Computed values

We ran transition-state theory on rev-vdW-DF2//r2SCAN+rVV10 (no better than guessing on published processes) on the initial uptake of HfCl4 after the inhibitor butylphosphonic acid (100 Pa; a full layer wherever it stays) on adsorbate-free Cu(111) paired with hydroxylated monoclinic-phase ZrO2(-111) bearing 4.5 bridging OH per square nanometre (under 10 Pa of precursor) (remark: this method missed its lab check on sticking probabilities; first steps on ideal surfaces, not a film's selectivity; the limits are for a further step that takes 1 s or no time; this approach missed its lab check on selectivity; uptake on Cu(111) is rough; uptake on ZrO2 is rough) and found that its lower limit of the common logarithm of the Cu(111)-to-ZrO2 uptake-rate ratio at 150 °C is -11.0, its lower limit of the common logarithm of the Cu(111)-to-ZrO2 uptake-rate ratio at 250 °C is -11.3, its lower limit of the common logarithm of the Cu(111)-to-ZrO2 uptake-rate ratio at 350 °C is -11.6, its upper bound of log_10(r_Cu(111)/r_ZrO2), r = uptake rate, at 150 °C is -4.4, its upper bound of log_10(r_Cu(111)/r_ZrO2), r = uptake rate, at 250 °C is -3.5 and its upper bound of log_10(r_Cu(111)/r_ZrO2), r = uptake rate, at 350 °C is -2.9.